Formula, System, Method, Remark, Result
aqueous cleavage of the Si-O bond of Si(OH)3-OC(O)CH3 (a cluster model of deposited SiO2) by water (helped by H3PO4), "extra explicit waters: 3, etchant: 1 M, mechanism: associative", r2SCAN-D4/SMD//B3LYP-D4, this method missed its lab check, free energy of the pre-reaction complex with respect to the isolated reactants at 25 °C 3.9 kJ mol⁻¹; relative free energy ΔG of the adduct IM1 at 25 °C (separated reactants taken as zero) 29.6 kJ mol⁻¹; Gibbs free energy of the second intermediate (adduct) relative to the separated reactants at 25 °C 23.3 kJ mol⁻¹; Gibbs free energy of TS3 (Si-O bond cleavage) relative to the separated reactants at 25 °C 35.7 kJ mol⁻¹; free energy of the product complex with respect to the isolated reactants at 25 °C -15.4 kJ mol⁻¹
the aqueous oxidation of the Si-C bond of Si(OH)2F-CH3 (a cluster model of a low-k organosilicate) by H2SO5, "3 further explicit waters, etchant at 1 mol/L, its parts already together, multistep oxidation", ωB97M-V/SMD//B3LYP-D4, this method missed its lab check, free energy of the pre-reaction complex with respect to the isolated reactants at 25 °C 16.8 kJ mol⁻¹; ΔG of the adduct intermediate with respect to the separate reactants at 25 °C 66.4 kJ mol⁻¹; free energy of the product complex with respect to the isolated reactants at 25 °C -317.8 kJ mol⁻¹
Mo-N cleavage by aqueous OH⁻ etchant on surface-oxidized Mo nitride (surface cluster model MoO2(OH)-NHMoO2OH), "hydrolytic pathway, 1 M etchant, 3 added explicit waters", LC-ωPBE-D3(BJ)/SMD//B3LYP-D4, "this method missed its lab check; includes the metal's uptake of water; the metal may hold too few waters; forms with a further bridge, which can be much lower, were left out", "free energy of the pre-reaction complex with respect to the isolated reactants at 25 °C -79.1 kJ mol⁻¹; Gibbs energy of activation Δ‡G from separated reactants (molybdenum–nitrogen bond cleavage, T = 25 °C) -74.5 kJ mol⁻¹; free energy of the product complex with respect to the isolated reactants at 25 °C -148.5 kJ mol⁻¹"
the aqueous cleavage of the Si-O bond of SiF3-OSi(OH)3 (a cluster model of SiO2) by F⁻, "2 further explicit waters, etchant at 1 mol/L, associative path", r2SCAN-D4/SMD//B3LYP-D4, this method missed its lab check, "free energy of the pre-reaction complex with respect to the isolated reactants at 25 °C -12.0 kJ mol⁻¹; relative free energy ΔG of the adduct IM1 at 25 °C (separated reactants taken as zero) -55.1 kJ mol⁻¹; G_rel(TS2) at 25 °C (Si–O bond making, isolated reactants = 0) -32.0 kJ mol⁻¹; Gibbs free energy of the second intermediate (adduct) relative to the separated reactants at 25 °C -44.1 kJ mol⁻¹; ΔG(separated reactants → TS3) at 25 °C with 2 H transfers in TS3 -16.7 kJ mol⁻¹; Gibbs free energy change for forming the third intermediate (adduct) from the isolated reactants at 25 °C -24.3 kJ mol⁻¹"
H3PO4-mediated Ge–Si bond hydrolysis in GeH2(OH)–SiH3 (SiGe cluster model) in water, "direct reaction in 1 M etchant without forming an adduct, 3 extra explicit solvent waters", PBE0-D3(BJ)/SMD//B3LYP-D4, this method missed its lab check, "free energy of the pre-reaction complex with respect to the isolated reactants at 25 °C 15.7 kJ mol⁻¹; G_rel(TS1) for Ge-O formation, Ge-Si scission and H transfer (T = 25 °C, separated reactants = 0) 161.9 kJ mol⁻¹; Gibbs free energy change from the separated reactants to the bond-cleaved intermediate bearing a new group on the central atom at 25 °C 151.6 kJ mol⁻¹; Gibbs free energy of TS2 (3 H transfers) relative to the separated reactants at 25 °C 152.4 kJ mol⁻¹; free energy of the product complex with respect to the isolated reactants at 25 °C 8.9 kJ mol⁻¹"
H-rich nitride or polysilazane cluster SiH(NH2)2-H: Si-H bond cleavage by aqueous HF2⁻, "extra explicit waters: 3, etchant: 1 M, mechanism: associative", DLPNO-CCSD(T)/CBS//B3LYP-D4 plus ωB97M-V/SMD solvation, this method missed its lab check, free energy of the pre-reaction complex with respect to the isolated reactants at 25 °C 33.2 kJ mol⁻¹; ΔG of TS1 for Si-F bond formation at 25 °C with respect to the separate reactants 37.6 kJ mol⁻¹; relative free energy ΔG of the adduct IM1 at 25 °C (separated reactants taken as zero) -22.8 kJ mol⁻¹; Gibbs free energy of TS2 (Si–O bond formation and 2 H transfers) relative to the separated reactants at 25 °C 47.3 kJ mol⁻¹; Gibbs free energy of the second intermediate (adduct) relative to the separated reactants at 25 °C -43.6 kJ mol⁻¹; Gibbs free energy of TS3 (Si-H bond cleavage) relative to the separated reactants at 25 °C 54.2 kJ mol⁻¹
attack of two HF molecules in water that cleaves the Si–N bond of Si(CH3)3-NHSiH3 (a molecular model of SiCN), "associative reaction path, 1 M etchant as a preformed complex, 3 added explicit waters", ωB97M-V/C-PCM//B3LYP-D4, this method missed its lab check, free energy of the pre-reaction complex with respect to the isolated reactants at 25 °C 21.8 kJ mol⁻¹; free energy of TS1 (Si–F formation with H transfer) relative to the isolated reactants at 25 °C 38.8 kJ mol⁻¹; ΔG of the adduct intermediate with respect to the separate reactants at 25 °C 21.4 kJ mol⁻¹; free energy of the product complex with respect to the isolated reactants at 25 °C -26.7 kJ mol⁻¹
the aqueous cleavage of the Si-N bond of SiF3-NHSiH3 (a cluster model of silicon nitride) by HF2⁻, "4 further explicit waters, etchant at 1 mol/L, associative path", ωB97M-V/SMD//B3LYP-D4, this method missed its lab check, free energy of the pre-reaction complex with respect to the isolated reactants at 25 °C 25.3 kJ mol⁻¹; relative free energy ΔG of the adduct IM1 at 25 °C (separated reactants taken as zero) -19.7 kJ mol⁻¹; Gibbs free energy of the second intermediate (adduct) relative to the separated reactants at 25 °C -5.5 kJ mol⁻¹; Gibbs free energy change for forming the third intermediate (adduct) from the isolated reactants at 25 °C -55.6 kJ mol⁻¹; G_TS4 − ΣG(isolated reactants) at 25 °C (cleavage of the Si–N bond and transfer of H) -28.4 kJ mol⁻¹; free energy of the product complex with respect to the isolated reactants at 25 °C -73.9 kJ mol⁻¹
the aqueous oxidation of the Si-Ge bond of Si(GeH3)3-GeH3 (a cluster model of SiGe) by H2O2 with HF, "3 further explicit waters, etchant at 1 mol/L, its parts already together, one-step oxidation", ωB97M-V/C-PCM//B3LYP-D4, this method missed its lab check, "free energy of the pre-reaction complex with respect to the isolated reactants at 25 °C 42.4 kJ mol⁻¹; ΔG‡ relative to separated reactants for Si-O bond formation, Ge-O bond formation, Si-Ge bond breaking, O-O bond breaking and 4 H transfers, 25 °C 156.3 kJ mol⁻¹; free energy of the product complex with respect to the isolated reactants at 25 °C -370.7 kJ mol⁻¹"
"reaction Si(OH)3-OH + F⁻ (Si–O cleavage, aq)", "no further explicit waters, etchant at 1 mol/L, associative path", LC-ωPBE-D3(BJ)/SMD//B3LYP-D4, "this method missed its lab check; with so few waters the separated reactants lie too high, so the etchant seems too reactive", free energy of the pre-reaction complex with respect to the isolated reactants at 25 °C -36.8 kJ mol⁻¹; ΔG of TS1 for Si-F bond formation at 25 °C with respect to the separate reactants -16.4 kJ mol⁻¹; ΔG of the adduct intermediate with respect to the separate reactants at 25 °C -39.4 kJ mol⁻¹; Gibbs free energy of TS2 (Si–O bond cleavage with H transfer) relative to the separated reactants at 25 °C 25.9 kJ mol⁻¹; free energy of the product complex with respect to the isolated reactants at 25 °C -32.4 kJ mol⁻¹
the aqueous cleavage of the Si-Si bond of Si(OH)3-Si(SiH3)3 (a cluster model of silicon) by HF2⁻, "3 further explicit waters, etchant at 1 mol/L, associative path", LC-ωPBE-D3(BJ)/SMD//B3LYP-D4, this method missed its lab check, "free energy of the pre-reaction complex with respect to the isolated reactants at 25 °C 14.2 kJ mol⁻¹; ΔG of TS1 for Si-F bond formation at 25 °C with respect to the separate reactants 50.2 kJ mol⁻¹; relative free energy ΔG of the adduct IM1 at 25 °C (separated reactants taken as zero) 29.6 kJ mol⁻¹; ΔG(separated reactants → TS2) for Si–Si bond cleavage at 25 °C 59.0 kJ mol⁻¹; Gibbs free energy of the second intermediate (bond cleaved, new group on the central atom) relative to the separated reactants at 25 °C 27.0 kJ mol⁻¹; ΔG(separated reactants → TS3) at 25 °C with 3 H transfers in TS3 33.2 kJ mol⁻¹"
reaction of the HF2⁻ anion with Si(OH)3–OSi(OH)2F (model compound for SiO2) that cleaves the Si–O linkage in water, "extra explicit waters: 3, etchant: 1 M, mechanism: associative", ωB97M-V/C-PCM//B3LYP-D4, this method missed its lab check, free energy of the pre-reaction complex with respect to the isolated reactants at 25 °C 1.2 kJ mol⁻¹; ΔG of TS1 for Si-F bond formation at 25 °C with respect to the separate reactants 40.9 kJ mol⁻¹; ΔG of the adduct intermediate with respect to the separate reactants at 25 °C 13.5 kJ mol⁻¹; Gibbs free energy of TS2 (Si–O bond cleavage with H transfer) relative to the separated reactants at 25 °C 22.7 kJ mol⁻¹; free energy of the product complex with respect to the isolated reactants at 25 °C -2.4 kJ mol⁻¹
H3PO4-mediated Si–Ge bond hydrolysis in Si(GeH3)3–GeH3 (SiGe cluster model) in water, "direct reaction in 1 M etchant without forming an adduct, 3 extra explicit solvent waters", r2SCAN-D4/SMD//B3LYP-D4, this method missed its lab check, free energy of the pre-reaction complex with respect to the isolated reactants at 25 °C 38.0 kJ mol⁻¹; Gibbs free energy change from the separated reactants to the bond-cleaved intermediate bearing a new group on the central atom at 25 °C 120.5 kJ mol⁻¹; Gibbs free energy of TS2 (2 H transfers) relative to the separated reactants at 25 °C 116.8 kJ mol⁻¹; free energy of the product complex with respect to the isolated reactants at 25 °C 5.1 kJ mol⁻¹
the aqueous cleavage of the Ge-Ge bond of GeH2(GeH3)-GeH3 (a cluster model of germanium) by HF, "4 further explicit waters, etchant at 1 mol/L, direct path with no adduct", ωB97M-V/SMD//B3LYP-D4, this method missed its lab check, free energy of the pre-reaction complex with respect to the isolated reactants at 25 °C 27.6 kJ mol⁻¹; free energy of the product complex with respect to the isolated reactants at 25 °C 32.6 kJ mol⁻¹
aqueous wet-etch step in which water breaks the Si-F bond of the post-halogen-etch silicon model cluster Si(SiH3)3-F, "no explicit water beyond the model, etchant concentration 1 mol·L⁻¹, direct mechanism, no adduct formed", ωB97M-V/SMD//B3LYP-D4, this method missed its lab check, "free energy of the pre-reaction complex with respect to the isolated reactants at 25 °C 12.1 kJ mol⁻¹; Gibbs energy at 25 °C of the activated complex (forming Si···O, breaking Si···F, transfer of H) minus that of the isolated reactants 126.9 kJ mol⁻¹; free energy of the product complex with respect to the isolated reactants at 25 °C 36.5 kJ mol⁻¹"
H3O⁺-assisted hydrolysis of In(OH)2(H2O)–PH2 (a cluster mimicking InP) at the In–P bond in water, "hydrolytic pathway, 1 M etchant, 4 added explicit waters", LC-ωPBE-D3(BJ)/SMD//B3LYP-D4, this method missed its lab check; includes the metal's uptake of water; the metal may hold too few waters, "free energy of the pre-reaction complex with respect to the isolated reactants at 25 °C -42.2 kJ mol⁻¹; ΔG‡ of the first step (H transfer) measured from the separated reactants at 25 °C 35.6 kJ mol⁻¹; Gibbs free energy of the intermediate (bond intact, no new ligand other than water on the metal) relative to the separated reactants at 25 °C -27.0 kJ mol⁻¹; G_rel(TS2) at 25 °C (In–P bond rupture, isolated reactants = 0) -9.2 kJ mol⁻¹; free energy of the product complex with respect to the isolated reactants at 25 °C -24.1 kJ mol⁻¹"
aqueous cleavage of the Si-Si bond of SiF3-SiF3 (a cluster model of silicon) by F⁻, "extra explicit waters: 3, etchant: 1 M, mechanism: associative", PBE0-D3(BJ)/SMD//B3LYP-D4, this method missed its lab check, "free energy of the pre-reaction complex with respect to the isolated reactants at 25 °C 19.9 kJ mol⁻¹; relative free energy ΔG of the adduct IM1 at 25 °C (separated reactants taken as zero) -46.1 kJ mol⁻¹; Gibbs free energy of TS2 (Si–F bond formation and 3 H transfers) relative to the separated reactants at 25 °C -24.0 kJ mol⁻¹; Gibbs free energy of the second intermediate (adduct) relative to the separated reactants at 25 °C -66.1 kJ mol⁻¹; ΔG of the third saddle point relative to separated reactants, breaking of the Si-Si bond, 25 °C -13.5 kJ mol⁻¹; ΔG(INT3) vs. separated reactants (bond broken, new group on the center, 25 °C) -30.6 kJ mol⁻¹"
the aqueous cleavage of the Ta-O bond of TaO(OH)2-OTaO(OH)2 (a cluster model of Ta2O5) by water, "6 further explicit waters, in pure water, hydrolysis", ωB97M-V/C-PCM//B3LYP-D4, "this method missed its lab check; includes the metal's uptake of water; the metal may hold too few waters; forms with a further bridge, which can be much lower, were left out", "free energy of the pre-reaction complex with respect to the isolated reactants at 25 °C -175.4 kJ mol⁻¹; Gibbs energy of activation Δ‡G from separated reactants (tantalum–oxygen bond cleavage, T = 25 °C) -88.5 kJ mol⁻¹; free energy of the product complex with respect to the isolated reactants at 25 °C -122.4 kJ mol⁻¹"
reaction of the OH⁻ anion with MoO2(OH)–OMoO2OH (model compound for MoO3) that cleaves the Mo–O linkage in water, "no explicit water beyond the model, etchant concentration 1 mol·L⁻¹, hydrolysis mechanism", PBE0-D3(BJ)/SMD//B3LYP-D4, "this method missed its lab check; includes the metal's uptake of water; the metal may hold too few waters; with so few waters the separated reactants lie too high, so the etchant seems too reactive; forms with a further bridge, which can be much lower, were left out", "free energy of the pre-reaction complex with respect to the isolated reactants at 25 °C -150.4 kJ mol⁻¹; Gibbs energy of activation Δ‡G from separated reactants (molybdenum–oxygen bond cleavage, T = 25 °C) -123.5 kJ mol⁻¹; free energy of the product complex with respect to the isolated reactants at 25 °C -130.4 kJ mol⁻¹"
reaction of the OH⁻ anion with AlCl2(H2O)–AsH2 (model compound for AlAs) that cleaves the Al–As linkage in water, "hydrolytic pathway, 1 M etchant, 3 added explicit waters", ωB97M-V/C-PCM//B3LYP-D4, this method missed its lab check; includes the metal's uptake of water; the metal may hold too few waters, "free energy of the pre-reaction complex with respect to the isolated reactants at 25 °C -98.4 kJ mol⁻¹; G(TS1) − G(separated reactants) for Al–As scission at 25 °C -69.3 kJ mol⁻¹; Gibbs energy of the intermediate relative to the separated reactants, with the bond broken and no new group other than water on the metal, 25 °C -91.8 kJ mol⁻¹; free energy of the product complex with respect to the isolated reactants at 25 °C -170.3 kJ mol⁻¹"
aqueous Si–N bond cleavage in Si(NH2)F2-N(SiH3)2 (Si3N4 cluster model) by H2O with the assistance of NH3, "extra explicit waters: 3, etchant: 1 M, mechanism: associative", r2SCAN-D4/SMD//B3LYP-D4, this method missed its lab check, free energy of the pre-reaction complex with respect to the isolated reactants at 25 °C 28.8 kJ mol⁻¹; ΔG of TS1 for Si-O bond formation at 25 °C with respect to the separate reactants 32.5 kJ mol⁻¹; relative free energy ΔG of the adduct IM1 at 25 °C (separated reactants taken as zero) 22.6 kJ mol⁻¹; Gibbs free energy of the second intermediate (adduct) relative to the separated reactants at 25 °C -25.0 kJ mol⁻¹; free energy of the H-transfer transition state TS3 relative to the isolated reactants at 25 °C -20.0 kJ mol⁻¹; Gibbs free energy change for forming the third intermediate (adduct) from the isolated reactants at 25 °C -25.6 kJ mol⁻¹
H3PO4-mediated Si–O bond scission in the SiO2 model cluster Si(OH)3-OSi(OSiH3)3 in water, "extra explicit waters: 3, etchant: 1 M, mechanism: associative", ωB97M-V/SMD//B3LYP-D4, this method missed its lab check, free energy of the pre-reaction complex with respect to the isolated reactants at 25 °C 17.4 kJ mol⁻¹; ΔG of TS1 for Si-O bond formation at 25 °C with respect to the separate reactants 52.3 kJ mol⁻¹; relative free energy ΔG of the adduct IM1 at 25 °C (separated reactants taken as zero) 51.0 kJ mol⁻¹; G(TS2) − G(separated reactants) for H transfer at 25 °C 61.9 kJ mol⁻¹; Gibbs free energy of the second intermediate (adduct) relative to the separated reactants at 25 °C 59.7 kJ mol⁻¹; Gibbs free energy of TS3 (Si-O bond cleavage) relative to the separated reactants at 25 °C 64.2 kJ mol⁻¹
the aqueous cleavage of the In-N bond of In(NH2)2(NH3)-NHIn(NH2)2(NH3) (a cluster model of InN) by HF, "3 further explicit waters, etchant at 1 mol/L, a path on which the metal first binds the new group", LC-ωPBE-D3(BJ)/SMD//B3LYP-D4, "this method missed its lab check; includes the metal's uptake of water; the metal may hold too few waters; forms with a further bridge, which can be much lower, were left out", "free energy of the pre-reaction complex with respect to the isolated reactants at 25 °C -243.9 kJ mol⁻¹; ΔG of TS1 for In-F bond formation at 25 °C with respect to the separate reactants -223.3 kJ mol⁻¹; relative Gibbs energy ΔG of the intermediate (bond uncleaved, incoming non-water group bound to the metal, 25 °C, separated reactants as zero) -244.9 kJ mol⁻¹; G_rel(TS2) at 25 °C (In–N bond rupture, isolated reactants = 0) -192.4 kJ mol⁻¹; free energy of the product complex with respect to the isolated reactants at 25 °C -219.6 kJ mol⁻¹"
"aqueous oxidation of the Ge-Si bond of Ge(OH)2-Si on an edge of a ten-atom cage cut from silicon and capped with H, as on a (100) face, with Si elsewhere (a cluster model of SiGe) by H2O2", "explicit solvation by 3 extra waters, 1 molar etchant, oxidation in more than one elementary step", LC-ωPBE-D3(BJ)/SMD//B3LYP-D4, this method missed its lab check, "free energy of the pre-reaction complex with respect to the isolated reactants at 25 °C 15.9 kJ mol⁻¹; G(TS1) − ΣG(isolated reactants) at 25 °C (Si–O bond formation and 2 H transfers) 89.5 kJ mol⁻¹; Gibbs energy at 25 °C of intermediate 1 (bond not yet cleaved) with respect to the infinitely separated reactants 74.7 kJ mol⁻¹; ΔG(separated reactants → intermediate 2) at 25 °C (bond cleavage with no replacement) 68.4 kJ mol⁻¹; Gibbs energy of the third transition state relative to the separated reactants (Ge-O forms, O-O breaks and 2 H transfers, 25 °C) 118.9 kJ/mol; free energy of the product complex with respect to the isolated reactants at 25 °C -414.5 kJ mol⁻¹"
Hf–O bond cleavage of the Hf(OH)3–OAl(OH)2(H2O) cluster (a doped/mixed HfO2 model) by HF2⁻ in water, "extra explicit waters: 3, etchant: 1 M, path: new group binds to the metal first", LC-ωPBE-D3(BJ)/SMD//B3LYP-D4, "this method missed its lab check; includes the metal's uptake of water; the metal may hold too few waters; forms with a further bridge, which can be much lower, were left out", "free energy of the pre-reaction complex with respect to the isolated reactants at 25 °C -74.1 kJ mol⁻¹; ΔG of TS1 for Hf-F bond formation at 25 °C with respect to the separate reactants -34.2 kJ mol⁻¹; G_rel(TS2) at 25 °C (Hf–F bond making, isolated reactants = 0) -70.8 kJ mol⁻¹; Gibbs free energy of TS3 (Hf-O bond cleavage) relative to the separated reactants at 25 °C -89.4 kJ mol⁻¹"
Ti-O bond breaking by aqueous HF/H3O⁺ etchant in the Ti(OH)3-OSi(OH)3 cluster model of Ti silicate, "3 extra explicit H2O, [preassociated etchant] = 1 M, via initial coordination of the entering group to the metal", ωB97M-V/C-PCM//B3LYP-D4, "this method missed its lab check; includes the metal's uptake of water; the metal may hold too few waters; forms with a further bridge, which can be much lower, were left out", "free energy of the pre-reaction complex with respect to the isolated reactants at 25 °C -27.7 kJ mol⁻¹; relative Gibbs energy of intermediate 1 (bond intact, new group other than H2O on the metal center, 25 °C, separated reactants = 0) -78.9 kJ mol⁻¹; G_rel of intermediate 2 after coordination of a new non-water ligand to the metal and before bond cleavage (25 °C, reference: separated reactants) -50.9 kJ mol⁻¹; Gibbs free energy of TS3 (Ti-O bond cleavage) relative to the separated reactants at 25 °C -30.6 kJ mol⁻¹; free energy of the product complex with respect to the isolated reactants at 25 °C -46.8 kJ mol⁻¹"
acid hydrolysis of the Si–N bond in the silicon nitride cluster model Si(NH2)2(OH)-NHSiH3 by H3O⁺ in aqueous solution, "extra explicit waters: 4, etchant: 1 M, mechanism: associative", r2SCAN-D4/SMD//B3LYP-D4, this method missed its lab check, free energy of the pre-reaction complex with respect to the isolated reactants at 25 °C -24.3 kJ mol⁻¹; ΔG of TS1 for Si-O bond formation at 25 °C with respect to the separate reactants -3.0 kJ mol⁻¹; relative free energy ΔG of the adduct IM1 at 25 °C (separated reactants taken as zero) -24.7 kJ mol⁻¹; Gibbs free energy of the second intermediate (adduct) relative to the separated reactants at 25 °C -20.7 kJ mol⁻¹; Gibbs free energy change for forming the third intermediate (adduct) from the isolated reactants at 25 °C -73.6 kJ mol⁻¹; free energy of the fourth transition state (forming the Si–O bond) with respect to the isolated reactants at 25 °C -19.9 kJ mol⁻¹
NH4⁺-assisted cleavage by F⁻ of the Si–N bond in a Si(CH3)3-NHSiH3 cluster representing SiCN in water, "associative reaction path, 1 M etchant as a preformed complex, 3 added explicit waters", ωB97M-V/SMD//B3LYP-D4, this method missed its lab check, free energy of the pre-reaction complex with respect to the isolated reactants at 25 °C 26.2 kJ mol⁻¹; ΔG of TS1 for Si-F bond formation at 25 °C with respect to the separate reactants 70.3 kJ mol⁻¹; ΔG of the adduct intermediate with respect to the separate reactants at 25 °C 40.6 kJ mol⁻¹; free energy of the product complex with respect to the isolated reactants at 25 °C 1.9 kJ mol⁻¹
cleavage of the Si–Ge bond by aqueous F⁻ in the SiH2(GeH3)-GeH3 cluster model of SiGe, "1 explicit waters beyond the reactants, c(etchant) = 1 mol/L, associative", r2SCAN-D4/SMD//B3LYP-D4, "this method missed its lab check; with so few waters the separated reactants lie too high, so the etchant seems too reactive", "free energy of the pre-reaction complex with respect to the isolated reactants at 25 °C 26.8 kJ mol⁻¹; ΔG of TS1 for Si-F bond formation at 25 °C with respect to the separate reactants 27.9 kJ mol⁻¹; relative free energy ΔG of the adduct IM1 at 25 °C (separated reactants taken as zero) 2.4 kJ mol⁻¹; Gibbs free energy of the second intermediate (bond cleaved, new group on the central atom) relative to the separated reactants at 25 °C 24.7 kJ mol⁻¹; ΔG(INT3) vs. separated reactants (bond broken, new group on the center, 25 °C) 29.4 kJ mol⁻¹; free energy of the H-transfer transition state TS4 relative to the isolated reactants at 25 °C 31.9 kJ mol⁻¹"
"aqueous cleavage of the Si-C bond of SiF3-CH2NH2 (a cluster model of a low-k film, as made or after a plasma) by OH⁻", "extra explicit waters: 3, etchant: 1 M, mechanism: associative", r2SCAN-D4/SMD//B3LYP-D4, this method missed its lab check, "free energy of the pre-reaction complex with respect to the isolated reactants at 25 °C 26.1 kJ mol⁻¹; free energy of TS1 (Si–O formation with H transfer) relative to the isolated reactants at 25 °C 37.1 kJ mol⁻¹; relative free energy ΔG of the adduct IM1 at 25 °C (separated reactants taken as zero) -66.2 kJ mol⁻¹; ΔG(TS2, Si–O formation + H transfer) vs. separated reactants at 25 °C -23.7 kJ mol⁻¹; Gibbs free energy of the second intermediate (adduct) relative to the separated reactants at 25 °C -55.4 kJ mol⁻¹; ΔG_TS3 (relative to separated reactants, Si-C breaking, H transfer, T = 25 °C) 39.0 kJ mol⁻¹"
the aqueous cleavage of the Si-N bond of Si(OH)3-N(CH3)SiH3 (a cluster model of SiCN) by water, "3 further explicit waters, in pure water, associative path", PBE0-D3(BJ)/SMD//B3LYP-D4, this method missed its lab check, free energy of the pre-reaction complex with respect to the isolated reactants at 25 °C 7.7 kJ mol⁻¹; ΔG of the adduct intermediate with respect to the separate reactants at 25 °C 77.7 kJ mol⁻¹; free energy of the second transition state (Si–N bond breaking and 3 hydrogen transfers) with respect to the isolated reactants at 25 °C 79.4 kJ mol⁻¹; free energy of the product complex with respect to the isolated reactants at 25 °C -26.2 kJ mol⁻¹
aqueous etch step in which H3PO4 plus H3O⁺ breaks the Si-O bond of SiF3-OH, "associative reaction path, 1 M etchant as a preformed complex, 3 added explicit waters", ωB97M-V/SMD//B3LYP-D4, this method missed its lab check, "free energy of the pre-reaction complex with respect to the isolated reactants at 25 °C 29.8 kJ mol⁻¹; ΔG of TS1 for Si-O bond formation at 25 °C with respect to the separate reactants 36.7 kJ mol⁻¹; relative free energy ΔG of the adduct IM1 at 25 °C (separated reactants taken as zero) 13.7 kJ mol⁻¹; G(TS2) − G(separated reactants) for H transfer at 25 °C 42.6 kJ mol⁻¹; Gibbs free energy of the second intermediate (adduct) relative to the separated reactants at 25 °C 28.6 kJ mol⁻¹; relative Gibbs energy of TS3 (Si-O scission and H transfer, 25 °C, separated reactants = 0) 58.3 kJ mol⁻¹"